r2SCAN meta-GGA run on spinel Y2CdS4(111) surface finished: surface formation energy = 0.8 J/m2